Formula & Space group & System & Functional & Shear modulus [GPa] & Young's modulus [GPa] \\
\hline
orthorhombic CaBe$_{2}$O$_{3}$ & No. 36 & - & r²SCAN & 87.9 & 222 \\
monoclinic Tl$_{2}$Ag$_{3}$InTe$_{4}$ & No. 11 & - & r2SCAN+rVV10 & 8 & 22 \\
orthorhombic Tl$_{2}$PtS$_{2}$ & No. 71 & - & r²SCAN & 9 & 26 \\
Heusler ScNi$_{2}$Sn & No. 225 & - & r²SCAN & 59 & 155 \\
orthorhombic Y$_{3}$Cu$_{4}$Si$_{4}$ & No. 71 & - & GGA-PBE & 76 & 185 \\
cubic Li$_{2}$EuSn & No. 225 & - & r2SCAN+rVV10 & 30.5 & 71.7 \\
hexagonal SrZn$_{5}$ & No. 191 & - & r²SCAN & 36.9 & 93 \\
Ti3PtB4 & Pmmm & - & GGA-PBE & 177 & 424 \\
rhombohedral CdGa$_{4}$Sb$_{4}$Se & No. 160 & - & r2SCAN+rVV10 & 30 & 76 \\
tetragonal EuRuRhP$_{2}$ & No. 119 & - & r²SCAN & 47 & 121 \\
MgAuAl & P-62m & - & r²SCAN & 30 & 80 \\
orthorhombic CrCoB$_{2}$ & No. 62 & - & GGA-PBE & 125 & 320 \\
Th3Si2 & P4/mbm & - & r²SCAN & 51 & 130 \\
tetragonal Li$_{4}$NpO$_{5}$ & No. 87 & - & r²SCAN & 59.4 & 146 \\
orthorhombic LiOsB & No. 43 & - & r²SCAN & 65 & 171 \\
MnPd3O8 & R-3m & - & r²SCAN & 52 & 133 \\
rhombohedral Ti$_{3}$MnOs$_{3}$Ir & No. 166 & - & r²SCAN & 134 & 342 \\
cubic perovskite MgCoH$_{3}$ & - & - & GGA-PBE & 62 & 159 \\
NbVB4 & P6/mmm & - & r²SCAN & 233.5 & 554 \\
fluorite-type PtGa2 & Fm-3m & - & GGA-PBE & 21 & 60 \\
cubic ReMn$_{2}$ & No. 227 & - & GGA-PBE & 164 & 422 \\
NaSc2TaC2 & P63/mmc & no spin & r²SCAN & 32 & 84 \\
orthorhombic Ba$_{2}$BiInS$_{5}$ & No. 36 & - & r²SCAN & 21 & 55 \\
LuCd2 & P6/mmm & - & r²SCAN & 36.3 & 92 \\